Cs₂GeSe₄ in No. 2 by HSE06 -> computed widest gap near the Fermi level 2.636 eV, computed gap between filled and empty levels 2.636 eV